Simulation summary

ordered Ba<sub>0.5</sub>Sr<sub>0.5</sub>Mg<sub>5</sub> (Pmmm, no. 47) / r2SCAN / elastic constant (C11): 72.3 GPa / elastic constant (C12): 13.6 GPa / elastic constant (C13): 13.9 GPa / elastic constant (C22): 52.4 GPa / elastic constant (C23): 20.2 GPa / elastic constant (C33): 51.5 GPa
Ba1 O6 Pt1 Te1 (P312, no. 149) / r2SCAN / elastic constant (C11): 201 GPa / elastic constant (C12): 109 GPa / elastic constant (C13): 59.9 GPa / elastic constant (C33): 122 GPa / elastic constant (C44): 36.6 GPa / elastic constant (C15): -13.7 GPa
In4 Ir1 Ni1 Y2 (Amm2, no. 38) / r2SCAN / elastic constant (C44): 33.3 GPa / elastic constant (C55): 53.9 GPa / elastic constant (C66): 80.1 GPa
Bi2 Co1 Rh1 Ti2 (Pm, no. 6) / r2SCAN / elastic constant (C46): -8.0 GPa
Pd4 Pt3 V2 (C2/m, no. 12) / r2SCAN / elastic constant (C44): 120 GPa / elastic constant (C55): 82.9 GPa / elastic constant (C66): 115 GPa / elastic constant (C15): 23.8 GPa / elastic constant (C25): 1.8 GPa / elastic constant (C35): -35.4 GPa
HfNbCu (P4/nmm) / r2SCAN / elastic constant (C11): 211 GPa / elastic constant (C12): 105 GPa / elastic constant (C13): 112 GPa / elastic constant (C33): 234 GPa / elastic constant (C44): 55.3 GPa / elastic constant (C66): 68.8 GPa
Ga1 Ge1 Hf1 (Cmcm, no. 63) / r2SCAN / elastic constant (C44): 68.6 GPa / elastic constant (C55): 129 GPa / elastic constant (C66): 83.6 GPa
C<sub>16</sub>H<sub>28</sub>Cl<sub>6</sub>MnN<sub>4</sub> (P-1, no. 2) / r²SCAN+rVV10 / elastic constant (C45): 2.8 GPa / elastic constant (C46): 0.2 GPa / elastic constant (C56): 1.5 GPa